Computed values

tantalum tungsten sulfide Ta$_2$WS$_6$, 2D sheet | r2SCAN | formation energy -1.1 eV/atom
ZnHg$_8$S$_3$Te$_6$ (P31m, no. 157) | rSCAN (remark: doubtful: it includes the strain energy of another functional's geometry) | formation energy -0.2 eV/atom
ordered ZnSe$_{0.25}$S$_{0.75}$ (P$\bar{4}$3m, no. 215) | WC (remark: doubtful: it includes the strain energy of another functional's geometry) | formation energy -0.8 eV/atom
aluminum gallium arsenide Al$_2$GaAs$_3$ (Cmc2$_1$, no. 36) | PET-OMAD-S (machine-learned potential) | formation energy -0.4 eV/atom
chalcopyrite LiInSe$_2$ | PBE | formation energy -0.9 eV/atom
GaAl5 (C2/m) | BLYP (remark: doubtful: it includes the strain energy of another functional's geometry) | formation energy 0.1 eV/atom
Mg$_4$Si$_3$GeN$_8$ (P1, no. 1) | PBE+D3 (remark: doubtful: it includes the strain energy of another functional's geometry) | formation energy -1.1 eV/atom
SnSSe (Imma) | r2SCAN | formation energy -0.5 eV/atom
ZrTeSe, sheet | PBEsol | formation energy -1.1 eV/atom
Sn3Ge5 (R3) | SCAN (remark: doubtful: it includes the strain energy of another functional's geometry) | formation energy 0.2 eV/atom
TiSnSe4 (P2/m), sheet, 1 layer | optB88-vdW (remark: doubtful: it includes the strain energy of another functional's geometry) | formation energy -0.6 eV/atom
D019 Mg$_3$Sn | r2SCAN+SOC (remark: doubtful: it includes the strain energy of another functional's geometry) | formation energy -0.1 eV/atom
In$_2$Ga$_3$PAs$_4$ (I$\bar{4}$m2, no. 119) | PBE+D3(BJ) (remark: doubtful: it includes the strain energy of another functional's geometry) | formation energy -0.3 eV/atom
MnCoFe$_5$Ni intermetallic (P4/mmm, no. 123) | r2SCAN (remark: doubtful: it includes the strain energy of another functional's geometry) | formation energy 0.0 eV/atom
WMo$_3$Te$_5$Se$_3$ (Pm, no. 6) | LAK (remark: doubtful: it includes the strain energy of another functional's geometry) | formation energy -0.3 eV/atom
AuAl (Pnma) | WC (remark: doubtful: it includes the strain energy of another functional's geometry) | formation energy -0.4 eV/atom [lab value: AuAl (phase not stated): formation enthalpy -18.5 kcal/mol (298 K)]